Calculated properties

We ran LAK on r2SCAN geometries on an O atom (bonded to 1 In and 2 Ga; 2.65 Å from the defect) at an O vacancy holding one H (charge +1; as H on metal; the missing O was bonded to 2 In, 1 Ga and 1 Zn; nearest metals Ga at 2.0 Å, In at 2.0 Å, In at 2.5 Å, Zn at 2.8 Å and Zn at 3.5 Å) in reduced-density amorphous InGaZnO₄ (ρ = 4.75 g cm⁻³) (remark: such values missed their lab check; a learned potential made the glass) and found that its ¹⁷O NMR quadrupolar coupling parameter C_Q is -4.77 MHz.
When an O atom (bonded to 3 Ga; 3.15 Å from the defect) at an O vacancy holding two H (charge 0; as two H on metals; the missing O was bonded to 3 Ga; nearest metals Ga at 1.7 Å, Ga at 1.9 Å, Ga at 2.1 Å, Ga at 2.9 Å and Ga at 3.2 Å) in Ga₂O₃ (amorphous) is calculated with HSE06 on r2SCAN geometries (remark: such values missed their lab check; a learned potential made the glass), the ¹⁷O NMR quadrupolar coupling parameter C_Q is 6.52 MHz.
When an O atom (bonded to 2 In and 2 Zn; 2.85 Å from the defect) at an O vacancy holding two H (charge 0; as two H on metals; the missing O was bonded to 2 In, 1 Ga and 1 Zn; nearest metals Zn at 1.9 Å, In at 2.2 Å, Ga at 2.3 Å, In at 2.6 Å and Zn at 3.1 Å) in amorphous oxide with a metal composition of In:Ga:Zn = 2:1:2 is calculated with LAK on r2SCAN geometries (remark: such values missed their lab check; a learned potential made the glass; includes a lasting rearrangement of the glass), the ¹⁷O NMR quadrupolar coupling parameter C_Q is -1.27 MHz.
When an O atom (bonded to 2 Ga and 1 Zn; 3.31 Å from the defect) at interstitial H (charge -1; as a hydroxyl; nearest metals Ga at 2.3 Å, Zn at 2.5 Å, Ga at 2.8 Å, Zn at 2.8 Å and Ga at 2.9 Å) in amorphous oxide with a metal composition of In:Ga:Zn = 1:3:2 is calculated with r2SCAN meta-GGA (remark: such values missed their lab check; a learned potential made the glass; metals trap two of the electrons, and in HSE06 such forms are almost never as stable as charge +1), the ¹⁷O NMR quadrupolar coupling parameter C_Q is 5.89 MHz and the asymmetry parameter of the nuclear quadrupole interaction is 0.63.
We ran r2SCAN meta-GGA on an O atom (bonded to 2 Ga and 1 Zn; 3.82 Å from the defect) at interstitial H (charge +1; as a hydroxyl; nearest metals Ga at 2.4 Å, In at 2.6 Å, In at 2.7 Å, In at 2.9 Å and In at 3.0 Å) in amorphous In-Ga-Zn oxide (In:Ga:Zn = 1:2:1) (remark: such values missed their lab check; a learned potential made the glass) and found that its ¹⁷O NMR quadrupolar coupling parameter C_Q is 5.22 MHz and its asymmetry parameter of the nuclear quadrupole interaction is 0.62.
We ran r2SCAN meta-GGA on an O atom (bonded to 1 In, 1 Ga and 2 Zn; 3.04 Å from the defect) at an O vacancy (charge +2; the missing O was bonded to 1 In and 2 Ga; nearest metals In at 2.2 Å, Ga at 3.0 Å, Ga at 3.0 Å, Zn at 3.1 Å and Ga at 3.4 Å) in amorphous In-Ga-Zn oxide (In:Ga:Zn = 1:1:2) (remark: such values missed their lab check; a learned potential made the glass) and found that its ¹⁷O NMR quadrupolar coupling parameter C_Q is 3.55 MHz and its asymmetry parameter of the nuclear quadrupole interaction is 0.60.
When an O atom (bonded to 1 Ga and 3 Zn at 1.93 to 2.17 Å) in amorphous ternary oxide containing gallium and zinc in a mole ratio of 1 to 5 (defect-free quenched configuration #1) is calculated with r2SCAN with semicore states (remark: such values missed their lab check; a learned potential made the glass), the ¹⁷O NMR quadrupolar coupling parameter C_Q is 3.05 MHz.
We ran LAK on r2SCAN geometries on an O atom (bonded to 1 In, 1 Ga and 1 Zn; 2.82 Å from the defect) at interstitial H (charge -1; as H on metal; nearest metals Ga at 1.6 Å, In at 2.2 Å, Ga at 3.0 Å, Zn at 3.0 Å and Ga at 3.3 Å) in amorphous oxide with a metal composition of In:Ga:Zn = 2:3:1 (remark: such values missed their lab check; a learned potential made the glass; usually not the lowest form at this charge; includes a lasting rearrangement of the glass) and found that its ¹⁷O NMR quadrupolar coupling parameter C_Q is 4.86 MHz.